{"compound": "Hf4TaNbSe6Te6", "space_group": "P1", "method": "SevenNet-0 (machine-learned potential)", "remark": "doubtful: it includes the strain energy of another functional's geometry", "alloy formation enthalpy from the Cm parent compounds Hf2TaSe3Te3 and Hf2NbSe3Te3 [meV atom⁻¹]": -0.495}